Within HSE, CsSe3 (space group P-1) (+1.6% uniaxial strain along [001]) is found to have a calculated E_gap of 1.79 eV.

Within PBEsol+DMFT, Br2 S2 Ti1 (space group #12) is found to have a largest screened d-shell local moment in the paramagnetic phase of 0.000 Bohr magnetons and a max. d-shell μ_inst of 1.418 Bohr magnetons.

Within HISS, SrCrSi4O10 (space group P4/ncc) is found to have a magnetic moment of 0.25 Bohr magnetons per atom.

HfSn3S7Se (space group R3m) (-2.4% biaxial strain in the (0001) plane, other dimensions held) was studied in r²SCAN, where its average electron effective mass equals 0.38 m_0.

Within HSE06+D3, N2O (dinitrogen monoxide) (space group #62) (+2.25% shear strain between [001] and [100]) (remark: doubtful: the differences between the cells may be largely numerical noise or rounding) is found to have an average electron effective mass of 1.59 m_0.

Within GGA-PBEsol, Al1 Pt7 (space group #225) (at 6 GPa) (remark: doubtful) is found to have a D(E) averaged from about 0.2 eV below to about 0.2 eV above E_F of 1.031 states/eV per atom.

Co2FeAl (space group Fm-3m) (+2.4% biaxial strain in the (110) plane, other dimensions held) was studied in PBEsol+DMFT, where its calculated E_gap equals 0.00 eV.

Within r²SCAN-L, cubic scandium dodecaboride is found to have a D(E) averaged from about 0.4 eV below to about 0.4 eV above E_F of 0.082 states/eV per atom.